Na2LiCoH6 (Fm-3m), (110) surface, 7.4 Å film; HSE06; calculated bandgap energy 4.03 eV
tetragonal SnRh3 (I4/mmm); SevenNet-l3i5 (machine-learned potential); enthalpy of formation -0.28 eV/atom
Ta2Mn (I4/mmm); r2SCAN+rVV10; density of states within about 0.2 eV of the Fermi energy 0.343 states/eV per atom; ⟨vF⟩ 6.587 10⁵ m/s
tetragonal ordered Mg0.4Zn0.6S0.8Se0.2 (I-4m2); r²SCAN; enthalpy of formation -1.21 eV/atom
tetragonal Ge3C2 (I-4m2), neutral vacancy on the Ge sublattice (site 1 of 4), 50 atoms/cell; r²SCAN; mean outward NN displacement Δr around the defect 0.186 Å; largest host-atom relaxation distance 0.191 Å
tetragonal calcium indium sulfide (I422); PBEsol; enthalpy of formation -0.96 eV/atom
TaVO5 (P4/n), (100) surface, 10.2 Å film; WC (remark: doubtful: the cell's symmetry or starting geometry may have kept it from a lower structure); E_vac − E_CBM 5.76 eV
monoclinic Pd8MnV2 (C2/m); SevenNet-l3i5 (machine-learned potential); enthalpy of formation -0.24 eV/atom